[DFT (PBEsol)] Ga3PAsSb(010) surface [Cm], 4.1 Å thin film: electron affinity (EA) = 3.76 eV